Simulation summary

vacuum-separated ZrO2 (100) slab containing 6 cation planes and constructed from the antipolar orthorhombic structure (space group Pbca), indexed in a 10.1 × 5.3 × 5.1 Å basis, double-sided H2O adsorption, 2 per side per 27 Å² cell
functional: r2SCAN+rVV10
remark: not checked against measurements; sensitive to the arrangement of H; the k-mesh can miss a band edge
ionisation energy (mean of both faces): 7.29 eV
electron affinity (mean of both faces): 2.85 eV
calculated band gap (counting any surface states): 4.4 eV

free-standing (011) slab of polar orthorhombic (Pca21) HfO2 with 8 cation layers, polar axis ∥ c, 3 O removed and 3 NH put in instead at each surface of a 37 Å² cell
functional: one-shot HSE06 on r2SCAN+rVV10 orbitals and geometries
remark: not checked against measurements; sensitive to the arrangement of H; the k-mesh can miss a band edge
ionisation energy (polarization's positive face): 4.46 eV
ionisation energy (polarization's negative face): 5.78 eV
electron affinity (polarization's positive face): 0.83 eV
electron affinity (polarization's negative face): 2.14 eV
calculated band gap (counting any surface states): 3.6 eV

T-phase (P42/nmc) Hf0.5Zr0.5O2 (101) film with 3 layers of metal ions and vacuum on both sides, indexed with a = 3.6 Å, b = 3.6 Å, c = 5.2 Å, alternating Hf/Zr layers, no adsorbates
functional: HSE06 on r2SCAN+rVV10 geometries
remark: this method missed its lab check; it may have no barrier to the lower form; only metastable; the k-mesh can miss a band edge
ionisation energy (from the bulk band edge, face with the higher vacuum level): 8.33 eV
ionisation energy (from the bulk band edge, face with the lower vacuum level): 8.30 eV